crystal & system & theory & remark & transition-state energy E$_{TS}$ referenced to the isolated neutral passivated dangling bond and H$_{2}$(g) [eV] \\
\hline
N(Si)2(Ga) dangling-bond defect near the interfaces of Si$_{3}$N$_{4}$ with the polar faces of GaN & 1.3 Å into the amorphous Si3N4 from interface 1, the Ga face, (0001), of GaN against Si3N4, total charge 0, reaction: N-H + H′2 → N-H′ + HH′ & HSE06 hybrid DFT & one path at one site in one model; an end point may not be fully relaxed; more than one step, with one saddle converged; not checked against measurements & 2.47 \\